First-principles data

## Al3Mn2Ni [P4/mmm, no. 123]
DFT (r2SCAN) results
net magnetic moment: 0.89 μB per atom

## Ni2RhSc [P4/mmm, no. 123]
DFT (LDA) results
net magnetic moment: 0.00 μB per atom

## Mn2C [I4/mcm]
hybrid DFT (HSE06) results
remark: doubtful: it relaxed to a cell whose proportions differ from the given one's by over 8%
net magnetic moment: 2.31 μB per atom

## NiMoO3 [R-3], +1% biaxial strain in the (0001) plane
r²SCAN+rVV10 results
net magnetic moment: 0.20 μB per atom

## CdI2-type VI2 [P-3m1], -1.5% uniaxial strain along [1-100]
GAM results
net magnetic moment: 1.00 μB per atom

## Br2Fe2OS2Sr2 [I4/mmm, no. 139]
PBEsol+SOC results
net magnetic moment: 0.86 μB per atom

## CdHg2Mn2O5 [R3m, no. 160]
hybrid DFT (HSE06) results
net magnetic moment: 0.99 μB per atom

## CsSe2V [C2/c, no. 15]
DFT (r2SCAN) results
net magnetic moment: 0.50 μB per atom

## BeMn3S4 [Cm, no. 8]
DFT (r2SCAN) results
net magnetic moment: 0.00 μB per atom

## Co3Al2Ge [Cmmm], on the lattice of Co3Ga2Ge
vdW-DF2 results
net magnetic moment: 0.26 μB per atom

## AlHf2Ti [Fm-3m, no. 225]
MN12-SX results
net magnetic moment: 0.74 μB per atom

## AlCuTi [Imma, no. 74]
optB88-vdW results
net magnetic moment: 0.30 μB per atom